Task: estimate the r2SCAN result for a Zn atom (bonded to 5 O at 1.98 to 2.43 Å) in amorphous InGaZnO4 (cooled at 270 K/ps) (defect-free, quenched sample 8) (remark: such values missed their lab check; a learned potential made the glass).
Answer: ⁶⁷Zn C_Q 21.3 MHz and asymmetry parameter of the nuclear quadrupole interaction 0.31

Q: What does r2SCAN give for a Zn atom (bonded to 4 O; 2.70 Å from the defect) at interstitial H (charge -1; as H on metal; nearest metals Zn at 1.7 Å, Ga at 1.7 Å, Zn at 2.3 Å, Zn at 2.7 Å and Ga at 3.1 Å) in amorphous In-Ga-Zn oxide (In:Ga:Zn = 4:1:1) (remark: such values missed their lab check; a learned potential made the glass; usually not the lowest form at this charge; the sign means little, as η is near 1)?
A: The ⁶⁷Zn C_Q is -15.7 MHz and the asymmetry parameter of the nuclear quadrupole interaction is 0.96.

Q: What does r2SCAN give for a Zn atom (bonded to 5 O; 2.52 Å from the defect) at interstitial H (charge +1; as a hydroxyl; nearest metals Ga at 2.4 Å, Zn at 2.5 Å, Zn at 2.8 Å, Zn at 2.9 Å and Zn at 2.9 Å) in amorphous In-Ga-Zn-O (In:Ga:Zn = 1:3:2) (remark: such values missed their lab check; a learned potential made the glass)?
A: The ⁶⁷Zn C_Q is -5.3 MHz and the asymmetry parameter of the nuclear quadrupole interaction is 0.06.

Q: What does r2SCAN give for a Zn atom (bonded to 4 O; 3.73 Å from the defect) at an O vacancy (charge 0; the missing O was bonded to 2 Ga and 1 Zn; nearest metals Ga at 1.4 Å, Ga at 1.6 Å, Zn at 1.7 Å, Zn at 3.3 Å and Zn at 3.4 Å) in amorphous Ga-Zn-O with Ga:Zn = 1:5 (remark: such values missed their lab check; a learned potential made the glass)?
A: The ⁶⁷Zn C_Q is -23.5 MHz and the asymmetry parameter of the nuclear quadrupole interaction is 0.70.